r2SCAN with semicore states predicts that an O atom (bonded to 2 In and 1 Zn at 1.88 to 2.20 Å) in amorphous In-Zn oxide (In:Zn = 2:1) (defect-free, quenched sample 1) (remark: such values missed their lab check; a learned potential made the glass) has a ¹⁷O quadrupole coupling C_Q (eQV_zz/h) of 4.99 MHz.
LAK on r2SCAN geometries gives an O atom (bonded to 1 In, 1 Ga and 2 Zn; 2.62 Å from the defect) at interstitial H (charge -1; as H on metal; nearest metals Zn at 1.7 Å, Zn at 1.8 Å, Ga at 2.2 Å, Zn at 2.9 Å and Zn at 3.1 Å) in amorphous mixed oxide of indium, gallium and zinc in the atomic proportions 1:1:2 (remark: such values missed their lab check; a learned potential made the glass; usually not the lowest form at this charge; includes a lasting rearrangement of the glass) a ¹⁷O quadrupole coupling C_Q (eQV_zz/h) of 3.17 MHz.
HSE06 on r2SCAN geometries predicts that an O atom (bonded to 2 In, 1 Ga and 1 Zn; 3.54 Å from the defect) at an O vacancy holding one H (charge -1; as H on metal; the missing O was bonded to 1 In, 1 Ga and 1 Zn; nearest metals In at 1.8 Å, Zn at 1.9 Å, Ga at 2.1 Å, In at 2.7 Å and In at 3.5 Å) in InGaZnO$_{4}$ with an amorphous structure (remark: such values missed their lab check; a learned potential made the glass; it may ionize in a larger cell; metals trap two of the electrons, and in HSE06 such forms are almost never as stable as charge +1) has a ¹⁷O quadrupole coupling C_Q (eQV_zz/h) of -2.27 MHz.
LAK on r2SCAN geometries gives an O atom (bonded to 4 Zn; 3.30 Å from the defect) at an O vacancy holding one H (charge +1; as H on metal; the missing O was bonded to 2 Ga and 1 Zn; nearest metals Ga at 1.7 Å, Zn at 2.9 Å, Ga at 3.0 Å, Zn at 3.4 Å and Zn at 3.4 Å) in amorphous Ga-Zn-O with Ga:Zn = 1:2 (remark: such values missed their lab check; a learned potential made the glass) a ¹⁷O quadrupole coupling C_Q (eQV_zz/h) of -1.77 MHz.
LAK on r2SCAN geometries gives an O atom (bonded to 3 Ga at 1.84 to 2.03 Å) in amorphous In-Ga oxide (In:Ga = 1:5) (defect-free, quenched sample 1) (remark: such values missed their lab check; a learned potential made the glass) a ¹⁷O quadrupole coupling C_Q (eQV_zz/h) of 3.29 MHz.
HSE06 on r2SCAN geometries gives an O atom (bonded to 2 In and 1 Zn; 3.35 Å from the defect) at interstitial H (charge -1; as H on metal; nearest metals Zn at 1.7 Å, Zn at 1.7 Å, In at 2.7 Å, In at 3.2 Å and Zn at 3.4 Å) in amorphous mixed oxide of indium, gallium and zinc in the atomic proportions 2:1:2 (remark: such values missed their lab check; a learned potential made the glass; usually not the lowest form at this charge) a ¹⁷O quadrupole coupling C_Q (eQV_zz/h) of 4.66 MHz.
LAK on r2SCAN geometries predicts that an O atom (bonded to 4 In; 3.69 Å from the defect) at an O vacancy (charge 0; the missing O was bonded to 3 In; nearest metals In at 1.5 Å, In at 1.8 Å, In at 3.0 Å, In at 3.6 Å and In at 3.7 Å) in In$_{2}$O$_{3}$ with an amorphous structure (remark: such values missed their lab check; a learned potential made the glass; the sign means little, as η is near 1) has a ¹⁷O quadrupole coupling C_Q (eQV_zz/h) of 2.94 MHz.
r²SCAN predicts that an O atom (bonded to 3 Ga; 2.88 Å from the defect) at an O vacancy holding one H (charge +1; as H on metal; the missing O was bonded to 2 Ga and 2 Zn; nearest metals Ga at 1.8 Å, Zn at 2.1 Å, Ga at 2.4 Å, Zn at 2.6 Å and Ga at 3.4 Å) in amorphous Ga-Zn-O with Ga:Zn = 2:1 (remark: such values missed their lab check; a learned potential made the glass) has a ¹⁷O quadrupole coupling C_Q (eQV_zz/h) of 6.12 MHz and a quadrupolar asymmetry parameter η$_{Q}$ of 0.37.
LAK on r2SCAN geometries predicts that an O atom (bonded to 1 In, 1 Ga and 1 Zn; to 3 In without the defect; 3.93 Å from the defect) at interstitial H (charge -1; as a hydroxyl; nearest metals Zn at 2.2 Å, In at 2.5 Å, In at 2.7 Å, Ga at 3.3 Å and Ga at 3.3 Å) in amorphous mixed oxide of indium, gallium and zinc in the atomic proportions 3:1:2 (remark: such values missed their lab check; a learned potential made the glass; the structure isn't a minimum in HSE06; it may ionize in a larger cell; metals trap two of the electrons, and in HSE06 such forms are almost never as stable as charge +1; includes a lasting rearrangement of the glass) has a ¹⁷O quadrupole coupling C_Q (eQV_zz/h) of 4.83 MHz.
HSE06 on r2SCAN geometries predicts that an O atom (bonded to 1 In, 1 Ga and 1 Zn; 3.91 Å from the defect) at interstitial H (charge -1; as a hydroxyl; nearest metals Ga at 2.5 Å, Zn at 2.5 Å, Ga at 2.6 Å, In at 3.0 Å and Zn at 3.4 Å) in amorphous In-Ga-Zn oxide (In:Ga:Zn = 1:3:2) (remark: such values missed their lab check; a learned potential made the glass; metals trap two of the electrons, and in HSE06 such forms are almost never as stable as charge +1) has a ¹⁷O quadrupole coupling C_Q (eQV_zz/h) of 5.28 MHz.
r²SCAN predicts that an O atom (bonded to 3 In and 1 Ga at 1.98 to 2.26 Å) in amorphous In-Ga oxide (In:Ga = 3:1) (defect-free, quenched sample 4) (remark: such values missed their lab check; a learned potential made the glass) has a ¹⁷O quadrupole coupling C_Q (eQV_zz/h) of 2.14 MHz and a quadrupolar asymmetry parameter η$_{Q}$ of 0.59.
HSE06 on r2SCAN geometries predicts that an O atom (bonded to 2 In and 2 Zn; 3.95 Å from the defect) at interstitial H (charge -1; as a hydroxyl; nearest metals In at 2.3 Å, Zn at 2.5 Å, In at 2.6 Å, Zn at 2.8 Å and In at 2.9 Å) in amorphous mixed oxide of indium, gallium and zinc in the atomic proportions 4:2:3 (remark: such values missed their lab check; a learned potential made the glass; metals trap two of the electrons, and in HSE06 such forms are almost never as stable as charge +1; includes a lasting rearrangement of the glass; the sign means little, as η is near 1) has a ¹⁷O quadrupole coupling C_Q (eQV_zz/h) of 1.93 MHz.
HSE06 on r2SCAN geometries predicts that an O atom (bonded to 4 Zn; 3.39 Å from the defect) at interstitial H (charge -1; as H on metal; nearest metals Zn at 1.7 Å, Zn at 1.7 Å, Zn at 2.9 Å, Ga at 3.0 Å and Zn at 3.3 Å) in amorphous mixed oxide of indium, gallium and zinc in the atomic proportions 1:3:6 (remark: such values missed their lab check; a learned potential made the glass; usually not the lowest form at this charge; includes a lasting rearrangement of the glass) has a ¹⁷O quadrupole coupling C_Q (eQV_zz/h) of 1.86 MHz.
r²SCAN predicts that an O atom (bonded to 2 In and 1 Ga; 2.83 Å from the defect) at an O vacancy holding one H (charge -1; as H on metal; the missing O was bonded to 3 In; nearest metals In at 2.1 Å, In at 2.2 Å, In at 2.3 Å, In at 2.6 Å and In at 3.6 Å) in amorphous mixed oxide of indium, gallium and zinc in the atomic proportions 10:1:1 (remark: such values missed their lab check; a learned potential made the glass; it may ionize in a larger cell; metals trap two of the electrons, and in HSE06 such forms are almost never as stable as charge +1) has a ¹⁷O quadrupole coupling C_Q (eQV_zz/h) of 5.53 MHz and a quadrupolar asymmetry parameter η$_{Q}$ of 0.47.
LAK on r2SCAN geometries predicts that an O atom (bonded to 2 In and 1 Ga; 2.79 Å from the defect) at interstitial H (charge -1; as H on metal; nearest metals Ga at 1.8 Å, In at 2.0 Å, Zn at 2.5 Å, In at 3.1 Å and Ga at 3.2 Å) in amorphous mixed oxide of indium, gallium and zinc in the atomic proportions 2:1:1 (remark: such values missed their lab check; a learned potential made the glass; usually not the lowest form at this charge) has a ¹⁷O quadrupole coupling C_Q (eQV_zz/h) of 4.80 MHz.
HSE06 on r2SCAN geometries predicts that an O atom (bonded to 2 In, 1 Ga and 1 Zn; 3.05 Å from the defect) at interstitial H (charge +1; as a hydroxyl; nearest metals Ga at 2.4 Å, Zn at 2.7 Å, In at 2.7 Å, Ga at 2.8 Å and In at 3.0 Å) in amorphous mixed oxide of indium, gallium and zinc in the atomic proportions 1:2:1 (remark: such values missed their lab check; a learned potential made the glass) has a ¹⁷O quadrupole coupling C_Q (eQV_zz/h) of 2.58 MHz.